First-principles data

crystal  space group  case  theory  remark  result
C4HClN2S2  P2_1/c, #14  pressure: 1 GPa  rVV10  -  min. optical phonon freq. at Γ (imag. as negative) 35.55 cm^-1
C18H14O2Se2  P-1, #2  -0.75% equibiaxial strain in (010)  r²SCAN+D3(BJ)  -  a-axis length 3.834 Å; b-axis length 10.07 Å; lattice parameter c 10.71 Å; ρ 1.845 g cm⁻³; mean nearest-neighbour distance 1.174 Å; min. C–1NN distance 1.083 Å
Pb1 S4 Tl2 Zn2  C2/m, #12  -  OFR2  -  calculated Eg (direct) 1.656 eV
Hg1 Pb1 Se2  Amm2, #38  pressure: 2 GPa  rev-vdW-DF2  -  average DOS within approximately ±0.2 eV of the Fermi level 0.311 states/eV per atom; average vF 4.273 10⁵ m/s
Co1 Cr6 Mo2 Nb2 Ni1  P2/m, #10  -  DFT (PBEsol)  -  enthalpy of formation -0.02 eV/atom
Li2 Mg1 Si1 Te4  I-42m, #121  -  DFT (PBEsol)  -  Debye temperature ΘD from the average sound velocity 168.1 K
La1 Ni7 O12  Im-3, #204  -  DFT (r2SCAN)  -  atomic volume 9.4 Å³ per atom
Hf1 Nb2 Pd15 Si3  Cmmm, #65  -0.8% strain applied along the [010] axis  DFT (PBEsol)  -  atomic volume 15.1 Å³ per atom
Hf3Co2Ni2Si5  Pmm2  at 12 GPa  WC  -  average DOS within approximately ±0.4 eV of the Fermi level 0.581 states/eV per atom
Ba4 Sn1  I4/m, #87  -  hybrid DFT (HSE06)  without LO-TO splitting  top zone-centre optical mode 100 cm^-1
ScIn2SiS2  C2/c  at 4 GPa  DFT (PBEsol)  -  atomic volume 19.9 Å³ per atom
C4H11NO2Te  Pmn21  -  PET-OMAD-S+D3(BJ) (machine-learned potential)  doubtful: it relaxed to a cell whose proportions differ from the given one's by over 8%  atomic volume 9.3 Å³ per atom
Cu1 Ir1 Mo1 W1  Pmm2, #25  -  DFT (r2SCAN)  -  a-axis length 2.729 Å; b-axis length 4.373 Å; lattice parameter c 4.810 Å; ρ 15.49 g cm⁻³; mean nearest-neighbour distance 2.691 Å; min. Mo–1NN distance 2.691 Å
AgGaO2  Pna21  +0.5% biaxial strain in the (100) plane  DFT (r2SCAN)  doubtful  reciprocal of the direction-averaged inverse hole effective mass 5.084 m_0
As3 Ga4 In1 P2  Imm2, #44  -  r²SCAN+rVV10  doubtful: it includes the strain energy of another functional's geometry  enthalpy of formation -0.42 eV/atom
Ga1 Pt6 Ta1  Amm2, #38  -  OFR2  doubtful: it includes the strain energy of another functional's geometry  relative energy E_rel (reference: P4/mmm ordering) 7.627 meV per atom
Al2 Cu3 Ti5  P3m1, #156  -  hybrid DFT (HSE06)  -  average DOS within approximately ±0.2 eV of the Fermi level 0.491 states/eV per atom
Al3 Co4 Nb2  P-3m1, #164  -  SevenNet-l3i5 (machine-learned potential)  -  atomic volume 13.5 Å³ per atom
In2HfSiO7  Cm  +1.6% uniaxial strain along [001]  hybrid DFT (HSE06)  -  longest center-to-vertex distance in the In coordination polyhedron 2.519 Å; mean strain normal to the load axis -0.504 %
Al4 In2 P1 Sb5  Cm, #8  -  MACE-MPA-0 (machine-learned potential)  -  GH 23.59 GPa; VRH Young's modulus 61.23 GPa; Voigt-Reuss-Hill Poisson ratio ν_VRH 0.298; Vickers hardness (empirical model) 3.562 GPa; polycrystalline P-wave velocity 4.270 km s⁻¹; S-wave velocity of the polycrystalline material 2.292 km s⁻¹
Ga2 O6 Si1 Zn1  P-6m2, #187  pressure: 4 GPa  r²SCAN+D3(BJ)  -  calculated energy band gap 0.00 eV
Ir3 Ni1 Si2  P-4m2, #115  -  DFT (r2SCAN)  -  a-axis length 3.920 Å; lattice parameter c 5.559 Å; ρ 13.44 g cm⁻³; mean nearest-neighbour distance 2.401 Å
Co1 La2 Mg1 O6  R-3, #148  +1.6% strain applied along the [0001] axis  MS2  -  average DOS within approximately ±0.2 eV of the Fermi level 0.557 states/eV per atom; spin polarization ratio near the Fermi energy -99.87 %; highest spin magnetic moment among all atomic sites 0.646 μ_B
LaCoSn  P4/nmm  -  MACE-MPA-0 (machine-learned potential)  -  atomic volume 24.1 Å³ per atom
S2 Se1 Y2  R-3m, #166  -  r²SCAN+D3(BJ)  -  CBM effective mass 0.86 m_0
Ge3 Y5  P6_3/mcm, #193  pressure: 3 GPa  DFT (r2SCAN)  -  (V − V0)/V0 -3.682 %
Mo1 S7 Te1 W3  P3m1, #156  -  PBEsol+DMFT  -  maximum long-time d-shell magnetic moment in the paramagnetic phase 0.000 μ_B; max. d-shell μ_inst 1.730 μ_B
ScAgCu4  F-43m  -  PET-OMat-S (machine-learned potential)  -  min. optical phonon freq. at Γ (imag. as negative) 97.06 cm^-1
Ir4 Mg1 Y1  F-43m, #216  -  HSE12s  -  calculated energy band gap 0.00 eV
B3 N4 Sb1  Cm, #8  -  DFT (PBEsol)  -  calculated energy band gap 0.00 eV
FeNiAs  P-62m  spins up-up-down  TM  doubtful  ΔE vs. the FM-start solution 13.92 meV per Fe atom
Cu1 Ni2 Sn1  Amm2, #38  -  SCAN  -  average DOS within approximately ±0.2 eV of the Fermi level 0.605 states/eV per atom